Calculated properties

compound, functional, remark, result
In0.89Sn0.11O1.555 glass, r2SCAN+rVV10, a learned potential made the glass, ρ 6.805 g cm⁻³; Young's modulus of elasticity 107 GPa; mean cation coordination number 5.63; mean bond distance 2.147 Å; ΔE_f -1.78 eV per atom
As8Ge14Te78 glass, r2SCAN+rVV10, a learned potential made the glass, ρ 5.441 g cm⁻³; Young's modulus of elasticity 18.0 GPa; mean coordination 2.49; mean bond distance 2.722 Å; ΔE_f 0.0938 eV per atom